Calculated properties

Pd substituting for Ti (Pd$_{Ti}$) in rutile (TiO$_2$) (charge +1, spin 1/2, about C1 symmetry, nucleus: O with 3 Ti at 1.92 to 2.03 Å, 2.74 Å from the atom with the most spin, mean of 2 alike) was studied in HSE06 hybrid DFT (remark: a lower, rearranged state exists), where its net p-electron spin within the atom's projector augmented-wave sphere equals 0.025 electrons. substitutional Re on the Pd site in amorphous Pd$_{80}$Si$_{20}$ (averaged over sites) was studied in PBEsol on r2SCAN geometries (remark: the same calculation in r2SCAN missed its lab check; a learned potential made the glass; some hops differ from the host atom's; only 1 site gave a value; sites were chosen for an easy hop of the host's atom), where its activation energy of the vacancy hop relative to that of Pd itself (difference in barriers minus vacancy binding) equals 0.37 eV. Within rev-vdW-DF2, a bilayer of GaSe-type GaInSe2 (Se-Ga-In-Se from the bottom) in AbbA CaaC stacking (atomic planes listed from the bottom, A/B/C for anions and a/b/c for cations) (remark: not checked against measurements) is found to have a potential step ΔV (upper minus lower vacuum) of -359.6 mV, a frequency of the shearing vibration between rigid layers of 12.5 cm-1 and a rigid-layer breathing mode frequency of 23.7 cm-1. the transition state of the gas-phase addition MoO2Cl2 + HBr → MoO(OH)BrCl2 (singlet path) was studied in ωB97X-D3(BJ), where its magnitude of the imaginary vibrational frequency equals 952 cm-1 and its q$_{Hirshfeld}$ (first reactant fragment) equals 0.17 e.